First-principles data

SrRu2As2 (space group I4/mmm), (100) surface, 8.3 Å film / DFT-r2SCAN / near-Fermi-level density of states (DOS, window half-width ≈ 0.2 eV) 0.747 states/eV per atom
BiSb<sub>3</sub>Se<sub>6</sub> (space group Cm) / r2SCAN+D3(BJ) (remark: doubtful: so small a gap may close between the k-points) / theoretical E<sub>g</sub> 0.02 eV
BiSbTe3, sheet / PBE+D3 / E<sub>vac</sub> − E<sub>CBM</sub> 4.37 eV
B2 NiAl, (110) surface plane, 10.1 Å slab / DFT-PBE (remark: doubtful: it includes the strain energy of another functional's geometry) / surface energy γ 1.55 J/m2
NbZrO<sub>4</sub> (space group P-4m2), neutral Nb<sub>i</sub>, (001)-oriented, in-plane biaxial strain of -2.4%, supercell size 24 atoms / DFT-PBEsol / largest displacement magnitude among host-lattice atoms 0.306 Å
ordered ZnS<sub>0.5</sub>Se<sub>0.5</sub> (space group Cm), (010) surface plane, 3.9 Å slab / DFT (LDA) / ionization energy 6.27 eV
HfSn<sub>4</sub>S<sub>10</sub> (space group C2/m), 2D sheet, 2-layer stack / DFT (LDA) (remark: doubtful: the k-mesh, or the interpolation on it, may be too coarse) / ionization energy 6.81 eV
Sn<sub>5</sub>GeS<sub>3</sub>Se<sub>3</sub>, 2D sheet / DFT-PBEsol / mixing energy relative to isostructural Sn<sub>2</sub>SSe and Ge<sub>2</sub>SSe sheets -1.215 meV atom⁻¹
NaSrIn3P4 (space group P-43m), Pb substituting for Na, 1 in 4 / RPBE (remark: doubtful: it includes the strain energy of another functional's geometry) / energy of substitution 1.99 eV
K<sub>3</sub>TeH (space group Pm-3m) / DFT-PBEsol / theoretical E<sub>g</sub> 2.96 eV
D0a NbNi<sub>3</sub>, neutral V<sub>Ni</sub> (site 1 of 2), 32-atom supercell / DFT-r2SCAN / near-Fermi-level density of states (DOS, window half-width ≈ 0.4 eV) 0.616 states/eV per atom
PtCu<sub>2</sub> (space group I4/mmm), (001) surface plane, 9.8 Å slab / DFT-PBEsol / surface energy γ 1.87 J/m2
InAlAsBi (space group Pmm2) / DFT-PBEsol / V/N 29.8 Å3/atom
stishovite (SiO2) (space group P42/mnm), neutral H interstitial, 24-atom cell, O-rich / MACE-MPA-0 (machine-learned potential) / E<sub>form</sub> 1.72 eV
ordered Cd<sub>0.5</sub>Hg<sub>0.5</sub>S (space group P3m1), (11-20) surface plane, 4.2 Å slab / HSE06@PBE / E<sub>vac</sub> − E<sub>CBM</sub> 3.73 eV
Cd<sub>3</sub>S<sub>2</sub>Se (space group Cm) / DFT-PBEsol / unit cell dimension a 15.43 Å / cell length b 4.183 Å / c lattice constant 9.944 Å
LuNi<sub>2</sub>B<sub>2</sub>C (space group I4/mmm), (100) surface plane, 6.9 Å slab / DFT (LDA) / near-Fermi-level density of states (DOS, window half-width ≈ 0.2 eV) 0.521 states/eV per atom
GaSe, 2D sheet / PBEsol+D3(BJ) / E<sub>vac</sub> − E<sub>CBM</sub> 3.53 eV
TaNbC2 (space group P-6m2), O substituting for C (next to 3 Nb and 2 Ta), 1 in 16 / DFT (LDA) / unit cell dimension a 3.661 Å / c lattice constant 4.377 Å / average distance from the dopant site to its 5 nearest neighbors 2.178 Å / ΔV<sub>atom</sub>/V<sub>atom</sub> -0.200 %
LiGe (space group I4<sub>1</sub>/amd), (001) surface plane, 17.1 Å slab / DFT-PBEsol / vacuum work function 3.35 eV
GeSi<sub>2</sub>N<sub>4</sub> (space group P2<sub>1</sub>/m), neutral Si<sub>Ge</sub>, 28-atom supercell / DFT-PBEsol / average outward movement of the atoms coordinating the defect site -0.074 Å / largest displacement magnitude among host-lattice atoms 0.079 Å
galena (PbS) (space group Fm-3m), (001) surface, 8.9 Å film / PET-MAD-S 1.6 (machine-learned potential) / surface energy γ 0.33 J/m2
ordered In<sub>0.5</sub>Ga<sub>0.5</sub>S<sub>0.5</sub>Se<sub>0.5</sub> (space group R3m) / DFT (LDA) (remark: doubtful: it includes the strain energy of another functional's geometry) / E<sub>form</sub> -0.58 eV per atom
ordered TaNSe<sub>0.25</sub>S<sub>0.75</sub> (space group I4mm) / PET-OMat-S (machine-learned potential) / bulk modulus K 193 GPa
Y2ScInN4 (space group I-4m2), (100) surface, 9.6 Å film / DFT-r2SCAN / ionization energy 3.70 eV
Hf4AgZnAlGa5 (space group P-1) / PET-OMAD-S (machine-learned potential) / isotropic shear modulus μ (Hill approximation) 72.86 GPa / Young's modulus E in the Hill approximation 181.6 GPa / largest normal-mode wavenumber at the simulation cell's Brillouin-zone center 381.6 cm^-1 / ΔH<sub>mix</sub> relative to Hf<sub>4</sub>AgZnAl<sub>6</sub> (C2/m) and Hf<sub>4</sub>AgZnGa<sub>6</sub> (C2/m) -2.756 meV atom⁻¹
thorite (ThSiO<sub>4</sub>), (110) surface plane, 7.6 Å slab / r2SCAN+SOC / ionization energy 7.21 eV
ordered Cd<sub>0.5</sub>Hg<sub>0.5</sub>Te (space group P3m1) / PET-OMAD-S (machine-learned potential) / V/N 34.4 Å3/atom
BaTeS<sub>2</sub> (space group P-42<sub>1</sub>m) / DFT-PBEsol / theoretical E<sub>g</sub> 1.28 eV
ordered InSe<sub>0.5</sub>S<sub>0.5</sub> (space group Pm), 2D sheet, 2-layer stack / DFT-HSE06 / ionization energy 6.33 eV
ordered Sc<sub>0.25</sub>In<sub>0.25</sub>Al<sub>0.5</sub>N (space group P3m1), (11-20) surface plane, 5.0 Å slab / DFT-PBEsol / ionization energy 4.78 eV
rock-salt YN, (110) surface plane, 3.5 Å slab / SCAN / ionization energy 2.76 eV